Ag3As11 (Cm), +1% biaxial strain in the (001) plane; MACE-MPA-0 (machine-learned potential); total energy per atom referenced to zero strain 0.867 meV atom⁻¹
AlBNP (No. 25), -2% biaxial strain in the (010) plane; HSE06 (remark: doubtful); total energy per atom referenced to zero strain 7.275 meV atom⁻¹
PbZnAg2S4 (No. 82), -0.5% biaxial strain in the (001) plane; PBEsol; total energy per atom referenced to zero strain 0.186 meV atom⁻¹; average in-plane stress (σ_xx + σ_yy)/2 (tensile > 0) -0.259 GPa
AgNaF2 (No. 11), +1% uniaxial strain along [100]; CHGNet 0.3.0 (machine-learned potential); total energy per atom referenced to zero strain 0.171 meV atom⁻¹; axial stress under uniaxial loading (tensile positive) 0.339 GPa
ZrTi2Sr3O9 (No. 164), -1.2% biaxial strain in the (0001) plane; PBEsol; total energy per atom referenced to zero strain 3.784 meV atom⁻¹; average in-plane stress (σ_xx + σ_yy)/2 (tensile > 0) -4.079 GPa
Al3CuP2Se2 (No. 115), +2% biaxial strain in the (001) plane, other dimensions held; r2SCAN; total energy per atom referenced to zero strain 9.227 meV atom⁻¹; average in-plane stress (σ_xx + σ_yy)/2 (tensile > 0) 3.362 GPa
bismuthinite (Bi2S3), +1.2% shear strain between [010] and [100]; HSE06+D3; total energy per atom referenced to zero strain 0.063 meV atom⁻¹; τ_shear 0.048 GPa
ZnBeTe2 (No. 115), +0.8% uniaxial strain along [110]; PET-OMat-S (machine-learned potential); total energy per atom referenced to zero strain 0.310 meV atom⁻¹; axial stress under uniaxial loading (tensile positive) 0.453 GPa
PdSiS3 (C2/m), -0.75% uniaxial strain along [010]; rVV10; total energy per atom referenced to zero strain 0.486 meV atom⁻¹; axial stress under uniaxial loading (tensile positive) -0.982 GPa
Ga2In2As3Sb (No. 156), +1.6% uniaxial strain along [1-100]; PET-OMAD-S (machine-learned potential); total energy per atom referenced to zero strain 1.227 meV atom⁻¹; axial stress under uniaxial loading (tensile positive) 0.920 GPa
Zn7CaO8 (No. 156), +2.25% biaxial strain in the (10-10) plane, other dimensions held; SevenNet-l3i5 (machine-learned potential); total energy per atom referenced to zero strain 10.22 meV atom⁻¹; average in-plane stress (σ_xx + σ_yy)/2 (tensile > 0) 5.376 GPa
In4N2PSb (No. 156), -1% biaxial strain in the (0001) plane; HSEsol (remark: doubtful); total energy per atom referenced to zero strain 1.911 meV atom⁻¹
quartz (SiO2) (No. 154), +1.5% uniaxial strain along [0001], other dimensions held; Tersoff (force field); total energy per atom referenced to zero strain 0.973 meV atom⁻¹; axial stress under uniaxial loading (tensile positive) 1.539 GPa
ordered YTe0.5Se0.5 (No. 160), +1.5% uniaxial strain along [11-20]; PET-OMat-S (machine-learned potential); total energy per atom referenced to zero strain 1.225 meV atom⁻¹; axial stress under uniaxial loading (tensile positive) 1.010 GPa
GeTe2 (No. 43), -3% biaxial strain in the (001) plane; r2SCAN; total energy per atom referenced to zero strain 7.611 meV atom⁻¹; average in-plane stress (σ_xx + σ_yy)/2 (tensile > 0) -1.053 GPa
wurtzite AlAs, -2.4% uniaxial strain along [0001]; SG4; total energy per atom referenced to zero strain 5.387 meV atom⁻¹; axial stress under uniaxial loading (tensile positive) -3.122 GPa
kesterite SnZnCu2Se4 (No. 82), +2% biaxial strain in the (001) plane, other dimensions held; PET-MAD-S 1.6 (machine-learned potential); total energy per atom referenced to zero strain 7.120 meV atom⁻¹; average in-plane stress (σ_xx + σ_yy)/2 (tensile > 0) 2.358 GPa
Mg3ZnO4 (C2/m), -0.8% biaxial strain in the (010) plane; rigid-ion Morse (force field); total energy per atom referenced to zero strain 1.352 meV atom⁻¹; average in-plane stress (σ_xx + σ_yy)/2 (tensile > 0) -2.894 GPa
ZnMoN2 (P63/mmc), +0.5% biaxial strain in the (0001) plane; SevenNet-0 (machine-learned potential); total energy per atom referenced to zero strain 0.760 meV atom⁻¹; average in-plane stress (σ_xx + σ_yy)/2 (tensile > 0) 2.442 GPa
B3N2P (No. 44), -1.5% biaxial strain in the (100) plane; r2SCAN; total energy per atom referenced to zero strain 8.765 meV atom⁻¹; average in-plane stress (σ_xx + σ_yy)/2 (tensile > 0) -11.99 GPa
SrCuSeF (P4/nmm), +2% uniaxial strain along [110]; PBEsol; total energy per atom referenced to zero strain 1.372 meV atom⁻¹; axial stress under uniaxial loading (tensile positive) 1.233 GPa
CsRbLi2Zn2O4 (C222), +1% uniaxial strain along [001]; MACE-MPA-0 (machine-learned potential); total energy per atom referenced to zero strain 0.434 meV atom⁻¹; axial stress under uniaxial loading (tensile positive) 0.900 GPa
In2S3 (R-3c), +3% shear strain between [0001] and [1-100]; PBEsol; total energy per atom referenced to zero strain 1.240 meV atom⁻¹; τ_shear 0.602 GPa
2H-Ag, +0.75% shear strain between [11-20] and [0001]; EAM (force field); total energy per atom referenced to zero strain 0.094 meV atom⁻¹; τ_shear 0.221 GPa
CuCd2GaSe4 (I-4), -3.6% biaxial strain in the (110) plane; LDA; total energy per atom referenced to zero strain 20.23 meV atom⁻¹; average in-plane stress (σ_xx + σ_yy)/2 (tensile > 0) -3.723 GPa
cubic Li3Sb, +2% biaxial strain in the (001) plane; r2SCAN; total energy per atom referenced to zero strain 2.194 meV atom⁻¹; average in-plane stress (σ_xx + σ_yy)/2 (tensile > 0) 0.914 GPa
AlYN2 (No. 156), +3% uniaxial strain along [1-100]; PET-OMat-S (machine-learned potential); total energy per atom referenced to zero strain 4.352 meV atom⁻¹; axial stress under uniaxial loading (tensile positive) 3.253 GPa
Pb4SSe2Te (P4/mmm), +1% biaxial strain in the (001) plane, other dimensions held; r2SCAN; total energy per atom referenced to zero strain 2.481 meV atom⁻¹; average in-plane stress (σ_xx + σ_yy)/2 (tensile > 0) 1.276 GPa
MgBi4O8 (P-1), -1% biaxial strain in the (001) plane; PBEsol; total energy per atom referenced to zero strain 1.625 meV atom⁻¹; average in-plane stress (σ_xx + σ_yy)/2 (tensile > 0) -1.753 GPa
chalcopyrite MgSiAs2 (I-42d), +1.8% shear strain between [001] and [100]; SCAN; total energy per atom referenced to zero strain 1.123 meV atom⁻¹; τ_shear 0.858 GPa
AlSc6N7 (No. 71), +1.6% biaxial strain in the (001) plane; PET-OMAD-S (machine-learned potential); total energy per atom referenced to zero strain 7.804 meV atom⁻¹; average in-plane stress (σ_xx + σ_yy)/2 (tensile > 0) 7.056 GPa
wurtzite GaN (No. 186), +2.4% uniaxial strain along [1-100], other dimensions held; Stillinger-Weber (force field); total energy per atom referenced to zero strain 7.153 meV atom⁻¹; axial stress under uniaxial loading (tensile positive) 8.314 GPa